1. cleavage of the Si–C bond in SiF₃-CH₃, a molecular model of low-k organosilicate glass, by the HF₂⁻ ion in water, 2 extra explicit H2O, [etchant] = 1 M, associative pathway: ωB97M-V/SMD//B3LYP-D4 (remark: this method missed its lab check) largest free energy barrier at 25 °C measured from the reactants or any preceding minimum 115.2 kJ/mol, decadic logarithm of the Eyring–Polanyi rate per bond in s⁻¹ at 25 °C with etchant at 1 mol dm⁻³ -7.4, dilute-limit log k at 25 °C (k = second-order Eyring rate constant per bond in M⁻¹ s⁻¹) -7.4
2. cleavage of the Sn–O bond of the tin silicate cluster model Sn(OH)₃-OSi(OH)₃ by OH⁻ in water, hydrolytic pathway, 1 M etchant, 3 added explicit waters: ωB97M-V/SMD//B3LYP-D4 (remark: this method missed its lab check; rough, as its top isn't a saddle; the metal has fewer neighbors than in many solids, so may react far more easily than its film; the metal may hold too few waters; ωB97M-V's barriers on metals are below measured ones; forms with a further bridge, which can be much lower, were left out) largest free energy barrier at 25 °C measured from the reactants or any preceding minimum 38.4 kJ/mol, decadic logarithm of the Eyring–Polanyi rate per bond in s⁻¹ at 25 °C with etchant at 1 mol dm⁻³ 6.1
3. breaking of the Si-O bond in a cluster model of SiO₂, SiF₃-OSi(OH)F₂, by HF with H₃O⁺ participation in the aqueous phase, reactants plus 3 explicit H2O, preformed etchant complex conc. 1 M, associative mechanism, alt. to lowest path found: ωB97M-V/SMD//B3LYP-D4 (remark: this method missed its lab check) largest free energy barrier at 25 °C measured from the reactants or any preceding minimum 40.4 kJ/mol
4. the aqueous cleavage of the Sn-N bond of Sn(OH)3-NHSn(OH)3 (a cluster model of the oxidised surface of a nitride of Sn) by H2O2 (keeping its O-O bond), 3 further explicit waters, etchant at 1 mol/L, an alternative to the lowest path found, a path on which the metal first binds the new group: ωB97M-V/C-PCM//B3LYP-D4 (remark: this method missed its lab check; the metal has fewer neighbors than in many solids, so may react far more easily than its film; the metal may hold too few waters; ωB97M-V's barriers on metals are below measured ones; forms with a further bridge, which can be much lower, were left out) largest free energy barrier at 25 °C measured from the reactants or any preceding minimum 134.1 kJ/mol
5. Ge-Ge bond cleavage in GeH₂F-GeH₃ (a cluster model of germanium) by OH⁻ in aqueous solution, 3 extra explicit H2O, [etchant] = 1 M, associative pathway: PBE0-D3(BJ)/SMD//B3LYP-D4 (remark: this method missed its lab check; ωB97M-V's barriers for Ge and SiGe are far above those from measured etch rates) largest free energy barrier at 25 °C measured from the reactants or any preceding minimum 75.5 kJ/mol, decadic logarithm of the Eyring–Polanyi rate per bond in s⁻¹ at 25 °C with etchant at 1 mol dm⁻³ -0.4
6. ethylenediamine-assisted hydrolysis of the Si–O bond in Si(OSiH₃)₂F-OSiH₃ (SiO₂ cluster model) in aqueous solution, 3 extra explicit H2O, [etchant] = 1 M, associative pathway: PBE0-D3(BJ)/SMD//B3LYP-D4 (remark: this method missed its lab check) largest free energy barrier at 25 °C measured from the reactants or any preceding minimum 45.7 kJ/mol, decadic logarithm of the Eyring–Polanyi rate per bond in s⁻¹ at 25 °C with etchant at 1 mol dm⁻³ 4.8
7. H₂SO₄-facilitated splitting of the Si–N linkage of Si(NH₂)₃-NHSiH₃ (a molecular model of silicon nitride) by water in aqueous media, reactants plus 3 explicit H2O, preformed etchant complex conc. 1 M, associative mechanism, alt. to lowest path found: LC-ωPBE-D3(BJ)/SMD//B3LYP-D4 (remark: this method missed its lab check; rough, as a constrained structure stands in for a saddle; ωB97M-V's Si-N barriers are far below those from measured etch rates) largest free energy barrier at 25 °C measured from the reactants or any preceding minimum 54.8 kJ/mol
8. aqueous cleavage of the Si-O bond of Si(OH)2-O in the ring Si(OH)2O(SiH2O)2 (a cluster model of strained SiO2) by water, in neat water with 3 additional explicit waters, associative route: PBE0-D3(BJ)/SMD//B3LYP-D4 (remark: this method missed its lab check) largest free energy barrier at 25 °C measured from the reactants or any preceding minimum 76.6 kJ/mol, log10 of the Eyring rate constant per bond (s⁻¹) in pure water at 25 °C -0.6
9. breaking of the Ge-Si bond in a cluster model of SiGe, GeH(GeH₃)(SiH₃)-SiH₃, on reaction with F⁻ in the aqueous phase, microsolvated by 3 extra waters, 1 mol/L etchant, direct reaction without forming an adduct, not the most favorable path found: PBE0-D3(BJ)/SMD//B3LYP-D4 (remark: this method missed its lab check; rough, as a constrained structure stands in for a saddle; ωB97M-V's barriers for Ge and SiGe are far above those from measured etch rates) largest free energy barrier at 25 °C measured from the reactants or any preceding minimum 185.9 kJ/mol
10. aqueous cleavage of the Ga-O bond of Ga(OH)2(H2O)-OZn(OH)(H2O)2 (a cluster model of an oxide of In, Ga, Zn or Sn, such as IGZO or ITO) by F⁻, 3 extra explicit H2O, [etchant] = 1 M, incoming ligand coordinates to the metal first: LC-ωPBE-D3(BJ)/SMD//B3LYP-D4 (remark: this method missed its lab check; the metal has fewer neighbors than in many solids, so may react far more easily than its film; the metal may hold too few waters; ωB97M-V's barriers on metals are below measured ones; forms with a further bridge, which can be much lower, were left out) largest free energy barrier at 25 °C measured from the reactants or any preceding minimum 34.4 kJ/mol, decadic logarithm of the Eyring–Polanyi rate per bond in s⁻¹ at 25 °C with etchant at 1 mol dm⁻³ 6.8
11. aqueous cleavage of the Si-B bond of Si(OH)3-BH3⁻ (a cluster model of boron-doped silicon) by HF, microsolvated by 3 additional H2O, c(etchant) = 1 mol/L, direct path without an adduct: PBE0-D3(BJ)/SMD//B3LYP-D4 (remark: this method missed its lab check) largest free energy barrier at 25 °C measured from the reactants or any preceding minimum 68.6 kJ/mol, decadic logarithm of the Eyring–Polanyi rate per bond in s⁻¹ at 25 °C with etchant at 1 mol dm⁻³ 0.8
12. oxidation of the Ge–Si bond in the SiGe cluster model Ge(GeH₃)(SiH₃)(OH)-SiH₃ by HO₂⁻ in water, 3 additional explicit water molecules, 1 M etchant, stepwise oxidation: PBE0-D3(BJ)/SMD//B3LYP-D4 (remark: this method missed its lab check; ωB97M-V's barriers for Ge and SiGe are far above those from measured etch rates) largest free energy barrier at 25 °C measured from the reactants or any preceding minimum 39.5 kJ/mol, decadic logarithm of the Eyring–Polanyi rate per bond in s⁻¹ at 25 °C with etchant at 1 mol dm⁻³ 5.9
13. reaction of F⁻ with the SiGe oxide cluster model GeF₃-OSiH₃ that breaks the Ge–O bond in aqueous solution, 3 additional explicit water molecules, 1 M etchant, associative pathway, not the lowest path found: r2SCAN-D4/SMD//B3LYP-D4 (remark: this method missed its lab check; rough, as a constrained structure stands in for a saddle) largest free energy barrier at 25 °C measured from the reactants or any preceding minimum 43.0 kJ/mol
14. cleavage of the Si–Si bond in the Si cluster model SiH(SiH₃)₂-SiH₃ by aqueous F⁻, microsolvated by 3 extra waters, 1 mol/L etchant, direct reaction without forming an adduct, not the most favorable path found: r2SCAN-D4/SMD//B3LYP-D4 (remark: this method missed its lab check) largest free energy barrier at 25 °C measured from the reactants or any preceding minimum 125.3 kJ/mol
15. OH⁻-induced splitting of the Si–N bond of the water-solvated silicon nitride cluster Si(NHSiH₃)(NH₂)₂-NH₂, 3 extra explicit H2O, [etchant] = 1 M, associative pathway: ωB97M-V/C-PCM//B3LYP-D4 (remark: this method missed its lab check; ωB97M-V's Si-N barriers are far below those from measured etch rates) largest free energy barrier at 25 °C measured from the reactants or any preceding minimum 63.7 kJ/mol, decadic logarithm of the Eyring–Polanyi rate per bond in s⁻¹ at 25 °C with etchant at 1 mol dm⁻³ 1.6
16. the aqueous cleavage of the Si-N bond of Si(NH2)3-N(SiH3)2 (a cluster model of silicon nitride) by H2SO4, 3 further explicit waters, etchant at 1 mol/L, its parts already together, an alternative to the lowest path found, associative path: ωB97M-V/SMD//B3LYP-D4 (remark: this method missed its lab check; ωB97M-V's Si-N barriers are far below those from measured etch rates) largest free energy barrier at 25 °C measured from the reactants or any preceding minimum 83.3 kJ/mol
17. aqueous peracetic acid oxidation of the Si-Ge bond in a Si(OSiH₃)(GeH₃)₂-GeH₃ cluster representing SiGe with a native oxide layer, alternative path (not the lowest found) via multi-step oxidation, 3 extra explicit waters, 1 M etchant: PBE0-D3(BJ)/SMD//B3LYP-D4 (remark: this method missed its lab check; ωB97M-V's barriers for Ge and SiGe are far above those from measured etch rates) largest free energy barrier at 25 °C measured from the reactants or any preceding minimum 91.2 kJ/mol
18. aqueous cleavage of the Si-Si bond of Si(SiH3)(CH3)(OH)-SiH3 (a cluster model of silicon with carbon) by water, microsolvated by 3 additional waters, in pure water, direct adduct-free channel, not the lowest channel located: LC-ωPBE-D3(BJ)/SMD//B3LYP-D4 (remark: this method missed its lab check) largest free energy barrier at 25 °C measured from the reactants or any preceding minimum 122.7 kJ/mol
19. Ge-H cleavage reaction between the HF₂⁻ anion and SiGe in aqueous media (cluster model: Ge(SiH₃)(OH)₂-H), 3 extra explicit H2O, [etchant] = 1 M, associative pathway: PBE0-D3(BJ)/SMD//B3LYP-D4 (remark: this method missed its lab check; ωB97M-V's barriers for Ge and SiGe are far above those from measured etch rates) largest free energy barrier at 25 °C measured from the reactants or any preceding minimum 104.9 kJ/mol, decadic logarithm of the Eyring–Polanyi rate per bond in s⁻¹ at 25 °C with etchant at 1 mol dm⁻³ -5.6
20. B–O hydrolysis assisted by HF(aq) in borosilicate glass modeled as the B(OH)₂–OSi(OH)₃ cluster, 3 extra explicit H2O, [etchant] = 1 M, associative pathway: LC-ωPBE-D3(BJ)/SMD//B3LYP-D4 (remark: this method missed its lab check) largest free energy barrier at 25 °C measured from the reactants or any preceding minimum 56.6 kJ/mol, decadic logarithm of the Eyring–Polanyi rate per bond in s⁻¹ at 25 °C with etchant at 1 mol dm⁻³ 2.9
21. the aqueous cleavage of the Sn-O bond of Sn(OH)3-OSn(OH)3 (a cluster model of SnO2) by acid hydrolysis with H3O⁺, 4 further explicit waters, etchant at 1 mol/L, hydrolysis: ωB97M-V/C-PCM//B3LYP-D4 (remark: this method missed its lab check; the metal has fewer neighbors than in many solids, so may react far more easily than its film; the metal may hold too few waters; ωB97M-V's barriers on metals are below measured ones; forms with a further bridge, which can be much lower, were left out) largest free energy barrier at 25 °C measured from the reactants or any preceding minimum 37.4 kJ/mol, decadic logarithm of the Eyring–Polanyi rate per bond in s⁻¹ at 25 °C with etchant at 1 mol dm⁻³ 6.2
22. etch reaction in which H₂SO₄ in water breaks the Zn-O bond of Zn(OH)(H₂O)₂-OZn(OH)(H₂O)₂ (a cluster mimicking IGZO, ITO or another oxide of In, Ga, Zn or Sn), pathway via initial coordination of the entering group to the metal, an alternative to the lowest one located, 3 additional explicit waters, preassembled etchant at 1 mol/L: PBE0-D3(BJ)/SMD//B3LYP-D4 (remark: this method missed its lab check; the metal has fewer neighbors than in many solids, so may react far more easily than its film; the metal may hold too few waters; ωB97M-V's barriers on metals are below measured ones; forms with a further bridge, which can be much lower, were left out) largest free energy barrier at 25 °C measured from the reactants or any preceding minimum 43.5 kJ/mol
23. oxidation of the Si–Sn bond in the SiGeSn cluster model SiF₃-SnH₃ by HO₂⁻ in water, alternative path (not the lowest found) via multi-step oxidation, 3 extra explicit waters, 1 M etchant: r2SCAN-D4/SMD//B3LYP-D4 (remark: this method missed its lab check; rough, as a constrained structure stands in for a saddle) largest free energy barrier at 25 °C measured from the reactants or any preceding minimum 19.3 kJ/mol
24. attack of aqueous H₃PO₄ on Si(SiH₃)₃–H (molecular model of Si) with Si–H bond rupture, microsolvated by 3 additional H2O, c(etchant) = 1 mol/L, direct path without an adduct: PBE0-D3(BJ)/SMD//B3LYP-D4 (remark: this method missed its lab check) largest free energy barrier at 25 °C measured from the reactants or any preceding minimum 111.5 kJ/mol, decadic logarithm of the Eyring–Polanyi rate per bond in s⁻¹ at 25 °C with etchant at 1 mol dm⁻³ -6.7